PBEsol on HSE06 geometries gives a nearest-neighbor Hf(Ge)–V(O) pair in quartz-type GeO2 (spin-1/2 center with charge +1 and roughly C1 symmetry) (remark: this charge is never the stable one) a total net spin on germanium atoms of 0.60 electrons, a total net spin on hafnium atoms of 0.00 electrons and a total net spin on oxygen atoms of 0.40 electrons.